We ran r²SCAN+rVV10//rev-vdW-DF2 on RhO(CH2CHCHCH2) adsorbed on Rh(211) (remark: the same calculation in rev-vdW-DF2 missed its lab check; the slab's lower magnetic state isn't used) and found that its formation energy w.r.t. Rh(s) + CH4(g) + H2O(g) + H2(g) is 2.82 eV.
We ran RPBE//rev-vdW-DF2 on the CH3CH(CH2)NCH adsorbate on the Al/Co-terminated CoAl(110) facet (remark: the same calculation in rev-vdW-DF2 missed its lab check) and found that its E_f [CH4(g)/NH3(g)/H2(g) reference] is 4.80 eV.
When Ta(N(CH3)2)4 adsorbed on Si-terminated TaSi2(10-12) is calculated with RPBE//rev-vdW-DF2 (remark: the same calculation in rev-vdW-DF2 missed its lab check), the formation energy w.r.t. Ta(s) + CH4(g) + NH3(g) + H2(g) is 9.21 eV.
We ran HSE06 (relaxed in HSE06) on one absorbed water molecule (undissociated or split into a hydroxyl pair) in an amorphous oxide with cation ratio In:Ga:Zn = 1:4:1 (at a site beside a void where it rests at charge 0 as two hydroxyls, with O bonded to In at 2.10 Å, In at 2.20 Å, and O bonded to Zn at 1.97 Å, In at 2.16 Å, Fermi level at the conduction band minimum, against water vapour) (remark: a learned potential made the glass; not checked against measurements, and a related check on crystals missed; without dispersion; one site in one model) and found that its ΔEf (charge 0) is -0.96 eV.
We ran rev-vdW-DF2 on cyclo-[C(C(CH2)(CH3))CHCHC(CH2)CHCH] on Ru(0001) (remark: this method missed its lab check) and found that its ΔE_form (ref. CH4(g) and H2(g)) is 6.41 eV.
We ran rev-vdW-DF2 on CH2C(C)OH adsorbed on Ir(211) (remark: this method missed its lab check) and found that its E_f [CH4(g)/H2O(g)/H2(g) reference] is 2.48 eV.
We ran r²SCAN on an O vacancy near the interface between amorphous Al2O3 and bixbyite In2O3(001), Al2O3 on top (1.9 Å into the amorphous Al2O3 from interface 1, at a site bonded to 3 Al, Fermi level at the VBM of bixbyite In2O3, against O2 molecules) (remark: one site in one model; not checked against measurements) and found that its ΔEf, charge state 0 is 6.14 eV.
We ran r²SCAN+rVV10//rev-vdW-DF2 on CHNCHO/Cu(111) (remark: the same calculation in rev-vdW-DF2 missed its lab check) and found that its E_form using CH4, NH3, H2O and H2 gases as references is 4.52 eV.
We ran HISS on a-HfO2/a-InGa3Zn2O8 interface with a nearby oxygen vacancy (at a depth of 1.7 Å in amorphous InGa3Zn2O8 from interface 2, with 2 Ga, 1 In and 1 Zn nearest neighbors, EF = E_VBM of a-InGa3Zn2O8, relative to molecular O2) (remark: one site in one model; a nearby site is lower; a lower state of another sort isn't counted; not converged with the cell's size; a lower structure may be missing; not checked against measurements) and found that its ΔEf, charge state +2 is -3.14 eV.
We ran RPBE//rev-vdW-DF2 on atomic O adsorbed on Mo(110) precovered with 1.7 (CH3)3CN per nm² (1.75 nm² cell) (remark: the same calculation in rev-vdW-DF2 missed its lab check on clean surfaces) and found that its ΔE_form (ref. H2O(g) and H2(g)) is -1.48 eV.
We ran RPBE//rev-vdW-DF2 on BC adsorbed on Si-terminated CoSi2(111) (remark: the same calculation in rev-vdW-DF2 missed its lab check) and found that its E_f [BH3(g)/CH4(g)/H2(g) reference] is 1.99 eV.
We ran rev-vdW-DF2 on SiH2CH3/Mo3Si(110) (Si-terminated) (remark: this method missed its lab check) and found that its E_f [CH4(g)/SiH4(g)/H2(g) reference] is -1.08 eV.